Simulation summary

1. Sc<sub>5</sub>As<sub>4</sub>Se in I4/m, No. 87: r²SCAN computed band gap 0.00 eV
2. PdS<sub>2</sub>O<sub>5</sub> in C2/c, No. 15, -1.2% biaxial strain in the (010) plane: r2SCANh computed band gap 1.87 eV
3. CoNiAlSi2 in Cm: HSE12s computed band gap 0.00 eV
4. yttrium cobalt copper sulfide (Y<sub>4</sub>CoCuS<sub>2</sub>) in Amm2, No. 38, +3% biaxial strain in the (001) plane: HSE06 computed band gap 0.00 eV
5. Ga2F3 in C2/m, at 4 GPa: PBEsol0 computed band gap 3.65 eV
6. Sn<sub>5</sub>Ge<sub>3</sub>O<sub>8</sub> in P4mm, No. 99, +0.75% biaxial strain in the (001) plane: HSE06@PBE computed band gap 0.78 eV
7. Rb2PdO2 in Immm: r2SCANh computed band gap 2.50 eV
8. Pt<sub>4</sub>RhCu<sub>5</sub> intermetallic in C2/m, No. 12: LDA computed band gap 0.00 eV
9. epsilon1-Cu<sub>3</sub>Ge, +2% biaxial strain in the (001) plane, other dimensions held: PBEsol computed band gap 0.00 eV
10. sodium mercury indium sulfide (NaHg<sub>2</sub>InS<sub>4</sub>) in Cm, No. 8, on the lattice of AgHg2InS4: vdW-DF3-opt2 computed band gap 0.40 eV
11. CaLiGa<sub>3</sub> intermetallic in I-4m2, No. 119: PBEsol computed band gap 0.00 eV
12. YMnIn in C2/m: vdW-DF-cx computed band gap 0.00 eV
13. Ga<sub>4</sub>AlAs<sub>2</sub>Sb<sub>3</sub> in Imm2, No. 44, +1% biaxial strain in the (100) plane: HSE06 computed band gap 0.70 eV
14. CSe<sub>2</sub> in P4<sub>2</sub>/mnm, No. 136: r2SCAN+D3(BJ) computed band gap 2.47 eV
15. C<sub>5</sub>H<sub>7</sub>Br<sub>2</sub>N<sub>5</sub> in Pnma, No. 62, on the lattice of C5H7Cl2N5: rVV10 computed band gap 2.21 eV
16. Te<sub>3</sub>Se<sub>4</sub> in C2/m, No. 12, at 1.5 GPa: HSE06+D3(BJ) (remark: doubtful) computed band gap 0.25 eV
17. Ca4TaNbO9 in P3c1: WC computed band gap 3.95 eV
18. coesite (SiO<sub>2</sub>) in C2/c, No. 15, -2% biaxial strain in the (100) plane: mBJ computed band gap 8.22 eV; vs observed: unstrained SiO2 (quartz, P3121): band gap 9.0 eV (approximate)
19. lithium oxide (LiO<sub>2</sub>) in Pnnm, No. 58: r²SCAN computed band gap 0.00 eV
20. hafnium zirconium titanium nitride (Hf<sub>6</sub>ZrTiN<sub>2</sub>) in I4/mmm, No. 139: HSE03 computed band gap 0.00 eV
21. CsNa<sub>2</sub>OCl in P4/mbm, No. 127: HSE06 computed band gap 2.12 eV
22. MnNi<sub>10</sub> intermetallic in C2/m, No. 12, +1.2% uniaxial strain along [010]: vdW-DF2 computed band gap 0.00 eV
23. Ba2CuNi3P8 in P-4m2, -1.2% uniaxial strain along [110]: GAM computed band gap 0.00 eV
24. Ge<sub>2</sub>N<sub>2</sub>O in Cmc2<sub>1</sub>, No. 36, +2.25% shear strain between [100] and [010]: r²SCAN computed band gap 3.32 eV
25. chalcopyrite CuGaTe<sub>2</sub>, -0.5% uniaxial strain along [110]: evGW@r2SCAN computed band gap 1.17 eV; vs observed: unstrained CuGaTe2 (chalcopyrite, I-42d): band gap 1.2 eV (300 K)
26. Pt<sub>4</sub>CoCuAl<sub>6</sub> intermetallic in I4/mmm, No. 139: LAK computed band gap 0.00 eV
27. Li<sub>2</sub>SnSTe<sub>2</sub> in P3m1, No. 156: PBEsol computed band gap 0.00 eV
28. PbHg5Se6 in C2/m: M06-SX computed band gap 0.00 eV
29. ScAl<sub>4</sub>B<sub>3</sub>N<sub>8</sub> in P3m1, No. 156: rev-vdW-DF2 computed band gap 0.00 eV
30. TaZn7 in Fm-3m, +3% uniaxial strain along [111], other dimensions held: HSE06 computed band gap 0.00 eV
31. molybdenum titanium gallium carbide (MoTiGaC) in P-3m1, No. 164: PBEsol+DMFT computed band gap 0.00 eV
32. V<sub>3</sub>Nb<sub>7</sub> intermetallic in C2/m, No. 12: HSE06 computed band gap 0.00 eV